Simulation summary

Formula & Space group & System & Functional & Remark & Result \\
\hline
WMoAl2N4 & P3m1 & P substituting for N (next to 4 Al), 1 in 16 & PBEsol0 & doubtful & calculated widest gap near the Fermi level 0.836 eV; calculated gap between filled and empty levels 0.836 eV \\
trigonal CdZn5SeTe5 & P3m1 & neutral selenium-on-tellurium antisite defect (site 3 of 5), supercell of 36 atoms & DD-r2SCANH & - & calculated widest gap near the Fermi level 2.139 eV; calculated gap between filled and empty levels 2.139 eV \\
sinoite (disilicon dinitride oxide) & - & indium atom occupying a silicon lattice site, 1-in-16 replacement & EV93 & - & calculated widest gap near the Fermi level 4.881 eV; calculated gap between filled and empty levels 0.000 eV \\
tetragonal Sr3AsClBr2 & P4/mmm & - & LDA & - & calculated widest gap near the Fermi level 1.385 eV; calculated gap between filled and empty levels 1.385 eV \\
triclinic CrZnSF5 & P1 & aluminum atom occupying a zinc lattice site (4-fold site), 1-in-4 replacement & HSE06 & - & calculated widest gap near the Fermi level 2.260 eV; calculated gap between filled and empty levels 2.260 eV; net spin moment of the cell 11 μB; largest spin moment on one atom 2.565 μB \\
tetragonal HgZn2SSe2 & I-4m2 & neutral sulfur self-interstitial, supercell of 30 atoms & HSE06 & - & calculated widest gap near the Fermi level 1.581 eV; calculated gap between filled and empty levels 1.581 eV \\
rhombohedral Ba2LaTaO6 & R-3 & iridium atom occupying a tantalum lattice site, 1-in-4 replacement & HISS & - & calculated widest gap near the Fermi level 2.427 eV; calculated gap between filled and empty levels 2.160 eV; net spin moment of the cell 2 μB; largest spin moment on one atom 1.160 μB \\
Na2SrSnI6 & R3 & - & HSE06 & - & calculated widest gap near the Fermi level 3.727 eV; calculated gap between filled and empty levels 3.727 eV \\